{"formula": "glassy InGaZnO4", "case": "O atom (bonded to 1 In, 1 Ga and 2 Zn at 1.86 to 2.20 Å), defect-free, melt-quenched sample 6", "xc": "r2SCAN with semicore states", "remark": "such values missed their lab check; a learned potential made the glass", "C_Q(¹⁷O) [MHz]": -2.87}